With r²SCAN+rVV10, we obtain for BBi (boron bismuthide) (space group C2/m) a ΔHf of 0.06 eV atom⁻¹.